First-principles data

- tetragonal (P42/nmc) Hf0.5Zr0.5O2 with S on 3.12% of the anion sites, stress-free, one quasi-random Hf16Zr16O62S2 cell: r2SCAN+rVV10 (remark: the tetragonal cell is distorted, and is tetragonal only on average; the cell is held, and may deform if free) effective frequency of the polar phonons 193 cm-1
- Sn-doped tetragonal Hf0.5Zr0.5O2 (P42/nmc) with 37.5% of the cation sites substituted, stress-free, one quasi-random Sn12Hf10Zr10O64 cell: r2SCAN+rVV10 (remark: the tetragonal cell is distorted, and is tetragonal only on average; the cell is held, and may deform if free) effective frequency of the polar phonons 196 cm-1
- tetragonal (P42/nmc) Hf0.5Zr0.5O2 with Ge on 3.12% of the cation sites and Ti on 3.12% of the cation sites, stress-free, one quasi-random Hf15Zr15GeTiO64 cell: r2SCAN+rVV10 (remark: the cell is held, and may deform if free) effective frequency of the polar phonons 176 cm-1
- wurtzite-structure AlN containing 25 at.% magnesium and 12.5 at.% vanadium relative to total cations, stress-free, one quasi-random Al30Mg12V6N48 cell: r2SCAN+rVV10 (remark: the gap is narrow, which makes responses unsure) effective polar phonon frequency (⊥ c) 597 cm-1, effective polar phonon frequency for E ∥ c 531 cm-1
- Si+Ce co-substituted HfO2 with the tetragonal P42/nmc structure (cation-site fractions: 6.25% Si, 6.25% Ce), stress-free, one quasi-random Hf28Si2Ce2O64 cell: r2SCAN+rVV10 (remark: the tetragonal cell is distorted, and is tetragonal only on average; the cell is held, and may deform if free) effective frequency of the polar phonons 207 cm-1
- Sc+V co-substituted ZrO2 with the tetragonal P42/nmc structure (cation-site fractions: 6.25% Sc, 6.25% V), stress-free, one quasi-random Zr28Sc2V2O64 cell: r2SCAN+rVV10 (remark: the cell is held, and may deform if free) effective frequency of the polar phonons 233 cm-1
- Lu+Nb co-substituted HfO2 with the tetragonal P42/nmc structure (cation-site fractions: 6.25% Lu, 6.25% Nb), stress-free, one quasi-random Hf28Lu2Nb2O64 cell: r2SCAN+rVV10 (remark: the tetragonal cell is distorted, and is tetragonal only on average; the cell is held, and may deform if free) effective frequency of the polar phonons 187 cm-1
- La,Nb-codoped polar orthorhombic ZrO2 (Pca2₁) with 12.5% La and 12.5% Nb on the cation sites, stress-free, one quasi-random Zr24La4Nb4O64 cell: r2SCAN+rVV10 (remark: the polar phase is strongly distorted; the cell is held, and may deform if free) effective frequency of the polar phonons 181 cm-1